## Sn4SbTe7 (P-3m1)
vdW-DF-cx results
volume: 31.3 Å³ per atom

## monoclinic Mg1 Ni1 O7 P2 (Cc)
r²SCAN+U results
volume: 10.8 Å³ per atom

## orthorhombic Ag3 P1 Se4 (Pmn2₁)
r²SCAN+rVV10 results
volume: 23.8 Å³ per atom

## cubic lithium iron aluminum oxide (LiFeAl₄O₈) (F4̄3m)
r²SCAN+U results
volume: 9.2 Å³ per atom